Simulation summary

[r2SCAN+U+rVV10] MnInO₅As (space group Pnnm): volume = 14.7 Å³/atom
[r2SCAN] PdTaO3(BO3) (space group P-3): volume = 11.4 Å³/atom